r2SCAN gives BaZn (P4/mmm, #123) an e-ph resistivity at 300 K (I ∥ ab) of 27.07 μΩ cm, a c-axis electron-phonon resistivity at 300 K of 27.07 μΩ cm, an electron-phonon coupling constant λ of 0.564 and an electron mean free path at 300 K of 5.311 nm. DD-r2SCANH predicts that Li2HgSnSeTe3 (Cm, #8) (+2.4% strain along [010], no Poisson relaxation) has a calculated lowest direct bandgap of 1.319 eV. optB88-vdW gives ZrTe (P4/nmm, #129) ((001)-plane biaxial strain: +2.4%) (remark: without LO-TO splitting) a highest optical phonon frequency at Γ of 187 cm-1. BEEF-vdW predicts that InGa2AlAs4 (I-42m, #121) has a lowest ω_opt(Γ) (< 0 if imaginary) of 66.49 cm-1. PET-OMat-S (machine-learned potential) gives YNiAs (P6_3/mmc, #194) a lowest ω_opt(Γ) (< 0 if imaginary) of 77.50 cm-1. PBEsol+DMFT predicts that NaLi2MoF6 (R-3) has a largest local d moment surviving at long times in the paramagnet of 2.877 Bohr magnetons and a max. d-shell μ_inst of 2.969 Bohr magnetons. optB88-vdW predicts that RuIn3 (P4_2/mnm, #136) (+2.4% [001]/[110] shear strain) has a calculated energy gap of 0.18 eV. PET-OMat-S (machine-learned potential) gives CaAgZnSi2 (I-4m2) a bulk modulus B0 of 72 GPa. PET-OMat-S (machine-learned potential) predicts that YSc2In3N6 (P3m1) has a bulk modulus B0 of 166 GPa. r2SCAN predicts that AlB2P2As (Imm2, #44) ((100)-plane biaxial strain: -0.5%) has a lowest ω_opt(Γ) (< 0 if imaginary) of 126.3 cm-1, a mean κ_lat (T = 300 K) of 81.91 W m-1 K-1 and a κl,avg (300 K, no isotope scattering) of 83.68 W m-1 K-1. MS-PBEl predicts that Sc2PN (P4/mmm, #123) (under 3 GPa pressure) has a calculated energy gap of 0.00 eV. PET-OMat-S (machine-learned potential) predicts that MgCd2Se2Te (Cm) has a V/N of 30.9 Å^3/atom. HSE06 gives Mg2Hg3STe4 (R3m) a calculated lowest direct bandgap of 0.327 eV. BEEF-vdW gives YRuZn (P-6m2, #187) a V/N of 19.6 Å^3/atom. HSE06+BSE predicts that YIn2ScO6 (P1, #1) has a refractive index at λ = 589 nm from the Bethe–Salpeter equation of 2.134. LDA gives SrMg5As4 (P-3m1) a V/N of 22.0 Å^3/atom. LDA predicts that CsRbK4Te2H2 (I4/mmm) (-4.5% uniaxial strain along [110]) has a calculated lowest direct bandgap of 2.023 eV. HSE06 predicts that Y2C3N6 (C2/m, #12) ((001)-plane biaxial strain: -3%) has a V/N of 12.1 Å^3/atom. PBEsol predicts that InGa3N4 (P-4m2, #115) has a V/N of 12.3 Å^3/atom. PBEsol predicts that Mg4IrAuSn2 (P-6m2, #187) has a calculated energy gap of 0.00 eV. PBEsol gives Re3Si (Pm-3n) a lowest ω_opt(Γ) (< 0 if imaginary) of -65.82 cm-1. HSE06+D3(BJ) gives La2GaAl (R3m, #160) a formation energy of -0.45 eV atom⁻¹. MACE-MPA-0 (machine-learned potential) predicts that InB4NAs4 (R3m, #160) ((10-10)-plane biaxial strain: +2.4%) (remark: without LO-TO splitting) has a highest optical phonon frequency at Γ of 617 cm-1. r2SCAN-L gives Fe2NiSn (F-43m, #216) a calculated energy gap of 0.00 eV.